First-principles data

1. BN (space group F-43m): HSE06 total (electronic + ionic) dielectric constant 6.7 [experiment: static permittivity 7.1 (zincblende)]
2. eulytine (Bi4Si3O12): PBE+D3 total (electronic + ionic) dielectric constant 16.8 [experiment: static permittivity 13.7 (eulytite, single crystal, 298 K)]